Calculated properties

Crystal	Space group	Case	Method	Remark	Result
reaction W(CH3)6(g) + (CH3)2NNH2(g) → W(s) + CH3NCH2(g) + HCN(g) + 5 CH4(g)	-	-	CCSD(T) with measured sublimation enthalpies	-	reaction enthalpy ΔH at T = 298 K -5.27 eV
O₂_i molecule in a-In-Ga-Zn-O at an In:Ga:Zn atomic ratio of 2:1:2	-	mean over sites next to voids	r²SCAN	a learned potential made the glass; not checked against measurements; it may sooner change its charge at most sites; a lower hop is often missed; one hop doesn't show how mobile it is; the sites that gave a value needn't be typical	smallest site-to-site hopping barrier of O₂ (one hop, charge 0) 1.21 eV
the aqueous reaction H2O + Si(OH)3(CH2F) → CH3F + Si(OH)4	-	undissociated molecules at 1 mol/L in pure water, no explicit solvent	LC-ωPBE-D3(BJ)/SMD//B3LYP-D4	checked against only a few measurements	reaction free energy at 25 °C -118.7 kJ/mol
CoSi2	Fm-3m	interstitial F, most stable site, F taken from F2 gas	PBEsol on rescaled r2SCAN geometries	not checked against measurements	solution energy E_sol excluding zero-point energy -0.58 eV; energy of dissolution (r2SCAN ZPVE included) -0.56 eV